First-principles data

amorphous InGaZnO₄ generated with a cooling rate of 270 K/ps, Zn atom (bonded to 4 O; 2.55 Å from the defect) at interstitial H (charge +1; as a hydroxyl; nearest metals Zn at 2.6 Å, Ga at 2.7 Å, In at 2.7 Å, Zn at 2.7 Å and Zn at 2.8 Å) by r²SCAN (remark: such values missed their lab check; a learned potential made the glass) => ⁶⁷Zn quadrupole coupling constant (C_Q) -35.4 MHz, quadrupolar asymmetry parameter ηQ 0.89